Simulation summary

- Ti3SnC in P4/mbm: DFT-r2SCAN theoretical band gap 0.00 eV
- tetragonal Nb2MoZn intermetallic in P4/mmm, (110) facet, 6.9 Å thick: optB86b-vdW theoretical band gap 0.00 eV
- orthorhombic Mg3ZrAu2 intermetallic in Pmc21: DFT-HSE06 theoretical band gap 0.00 eV
- tetragonal Ga4NbVP2O16 in I-4: DFT-PBEsol theoretical band gap 3.73 eV
- trigonal SrYZn2Ga2 intermetallic in P-3m1, (11-20) facet, 4.4 Å thick: r2SCAN+SOC theoretical band gap 0.00 eV
- tetragonal Rh4Ni5 intermetallic in I4/mmm, (100) facet, 3.9 Å thick: DFT-HSE06 theoretical band gap 0.00 eV
- In8Ga4Sb5P7 in C2: HISS+SOC theoretical band gap 0.79 eV
- TaW4Mo4 in I4/mmm, (100) surface, 4.7 Å film: DFT-r2SCAN theoretical band gap 0.00 eV
- rhombohedral Mg3Au2Ag2 intermetallic in R-3m, (0001) facet, 20.1 Å thick: DFT-HSE06 theoretical band gap 0.00 eV
- InAl4As2Sb3 in Cm, (010) surface, 6.4 Å film: DFT-HSE06 theoretical band gap 0.70 eV
- hexagonal yttrium gallium arsenide (Y6GaAs2) in P-62m, (10-10) facet, 13.6 Å thick: HISS theoretical band gap 0.00 eV
- hexagonal CaCuBi intermetallic in P63mc: HSE12+SOC theoretical band gap 0.00 eV
- IrGe in Pnma: MS0 theoretical band gap 0.00 eV [experimental value: band gap 0 eV (B13, MnP type, a metal, no gap)]
- monoclinic V7W2Mo2 intermetallic in C2/m, (100) facet, 5.4 Å thick: HSE03 theoretical band gap 0.00 eV
- trigonal CoCuSnBi intermetallic in P3m1, (11-20) facet, 4.1 Å thick: HSE12 theoretical band gap 0.00 eV
- calcium, (0001)-oriented slab, about 13 Å thick, with lanthanum in place of the outermost calcium: DFT (LDA) theoretical band gap 0.00 eV
- cubic HfFe5 intermetallic in F-43m: DFT-r2SCAN theoretical band gap 0.00 eV
- rhombohedral H3OBr in R3m: r2SCAN+D3(BJ) theoretical band gap 5.02 eV
- monoclinic ZrNbNO3 in P21, (100) facet, 10.0 Å thick: HISS theoretical band gap 4.50 eV
- Nb4CoAg2 in Cmmm: DFT-HSE06 theoretical band gap 0.00 eV
- orthorhombic Ta5Nb6Pd intermetallic in Immm: DFT-HSE06 theoretical band gap 0.00 eV
- platinum boride (Pt2B), (10-11)-oriented slab, about 10 Å thick, with nickel in place of the outermost platinum: DFT-HSE06 theoretical band gap 0.00 eV
- NaTaBr6 in C2/m: SG4 theoretical band gap 1.94 eV
- tetragonal ScZrRuAg intermetallic in P4mm, (110) facet, 4.5 Å thick: HSEsol+SOC theoretical band gap 0.00 eV
- tetragonal Ca2LaY intermetallic in P4mm, (110) facet, 5.3 Å thick: DFT-r2SCAN theoretical band gap 0.00 eV
- rhombohedral Pb2SeBr2 in R-3m: r2SCANh theoretical band gap 2.22 eV
- rhombohedral sodium chromium selenide (NaCrSe2) in R3m, (11-20) facet, 9.3 Å thick: PBEsol+DMFT theoretical band gap 0.34 eV
- BeZnHg3Te5 in Pm: LC-ωPBE theoretical band gap 5.18 eV
- tetragonal Ni5CuAl4 intermetallic in P4/mmm, (110) facet, 6.1 Å thick: DFT-r2SCAN theoretical band gap 0.00 eV
- hexagonal Pd6AuSn intermetallic in P-6m2: DFT-HSE06 theoretical band gap 0.00 eV
- InGa2Sb3 in Cmc21, (110) surface, 4.3 Å film: DFT-HSE06 theoretical band gap 1.95 eV
- orthorhombic CdSnPAs in I212121: revPBE0 theoretical band gap 1.35 eV